| Formula | Space group | Method | Result |
|---|---|---|---|
| KSb2(PO4)(SO4)2 | P-1, no. 2 | r²SCAN shifted to the HSE06 gap | refractive index at 589 nm (at 21° from b) 1.72; refractive index at 589 nm (perpendicular to the bc plane) 1.81; refractive index at 589 nm (at 13° from c) 1.81 |
| KCoF4 | Cmcm, no. 63 | r²SCAN+U shifted to the HSE06 gap | refractive index at 589 nm (along a) 1.52; refractive index at 589 nm (along b) 1.61; refractive index at 589 nm (along c) 1.52 |
| CsRb3Ag2Sb2 | Pm, no. 6 | r²SCAN+rVV10 shifted to the HSE06 gap | refractive index at 589 nm (at 36° from c) 2.82; refractive index at 589 nm (along b) 3.43; refractive index at 589 nm (at 52° from a) 3.57 |
| RbK3Tl4Br8 | R-3m, no. 166 | r²SCAN+rVV10 shifted to the HSE06 gap | refractive index at 589 nm (across c) 1.93; refractive index at 589 nm (along c) 1.94 |
| PbSc2Se4 | Pnma, no. 62 | r²SCAN+rVV10 shifted to the HSE06 gap | refractive index at 589 nm (along a) 3.41; refractive index at 589 nm (along b) 3.44; refractive index at 589 nm (along c) 3.49 |
| C28H46Li2N4 | P-1 | r²SCAN+rVV10 shifted to the HSE06 gap | refractive index at 589 nm (at 26° from b) 1.63; refractive index at 589 nm (at 51° from a) 1.80; refractive index at 589 nm (at 39° from c) 2.65 |
| CaLuAgS3 | C2/m, no. 12 | r²SCAN shifted to the HSE06 gap | refractive index at 589 nm (at 7° from a) 2.60; refractive index at 589 nm (along b) 2.63; refractive index at 589 nm (nearly perpendicular to the ab plane) 2.65 |
| Tl2ZnSnF6 | R-3, no. 148 | r²SCAN shifted to the HSE06 gap | refractive index at 589 nm (across c) 1.95; refractive index at 589 nm (along c) 1.98 |
| Cs3NdAc2Se6 | C2/m, no. 12 | r²SCAN+rVV10 shifted to the HSE06 gap | refractive index at 589 nm (perpendicular to the ab plane) 2.26; refractive index at 589 nm (along b) 2.36; refractive index at 589 nm (along a) 2.36 |
| C8H4ClN2OTl | P21/c | r²SCAN+rVV10 shifted to the HSE06 gap | refractive index at 589 nm (at 16° from a) 1.80; refractive index at 589 nm (at 22° from c) 2.13; refractive index at 589 nm (along b) 2.14 |
| PaO(PO4) | C2/c | r²SCAN shifted to the HSE06 gap | refractive index at 589 nm (along b) 1.73; refractive index at 589 nm (perpendicular to the bc plane) 1.74; refractive index at 589 nm (along c) 1.86 |
| K3Pr2HoTe6 | C2/m | r²SCAN+rVV10 shifted to the HSE06 gap | refractive index at 589 nm (perpendicular to the ab plane) 2.60; refractive index at 589 nm (along b) 2.95; refractive index at 589 nm (along a) 2.95 |
| K3AuBr2 | I4/mmm, no. 139 | r²SCAN+rVV10 shifted to the HSE06 gap | refractive index at 589 nm (across c) 1.92; refractive index at 589 nm (along c) 1.87 |
| MgZn2MnS4 | I-42m, no. 121 | r²SCAN shifted to the HSE06 gap | refractive index at 589 nm (across c) 2.26; refractive index at 589 nm (along c) 2.28 |
| NaNbSeS | P63mc | r²SCAN shifted to the HSE06 gap | refractive index at 589 nm (across c) 4.72; refractive index at 589 nm (along c) 3.27 |
| Na3Y(CO3)3 | Ama2, no. 40 | r²SCAN shifted to the HSE06 gap | refractive index at 589 nm (along a) 1.61; refractive index at 589 nm (along b) 1.64; refractive index at 589 nm (along c) 1.57 |